First-principles data

Calculations on As1 Mg1 Na1 (#129) (at 1 GPa) with GGA-PBEsol yield a change in volume of -2.620 %.